First-principles data

compound; symmetry; functional; ΔH_f [eV per atom]
Cu2Ti; Cmcm, #63; DFT-PBEsol; -0.13